Within r2SCAN+rVV10//rev-vdW-DF2, the reaction Ir(chd)* + O* → Ir(cyclo[CH2CHCHCHCHCH])* + OH* on Ir(111) (chd: 1,3-cyclohexadiene) (remark: the same calculation in rev-vdW-DF2 missed its lab check) is found to have a reaction barrier referenced to the separately adsorbed reactants of 1.22 eV.
Within rev-vdW-DF2, the reaction Ru(C2H5)Cp(CO)2* + H* → RuCp(CO)2* + C2H6* on Ru(0001) (remark: this method missed its lab check) is found to have a reaction barrier referenced to the separately adsorbed reactants of 1.18 eV.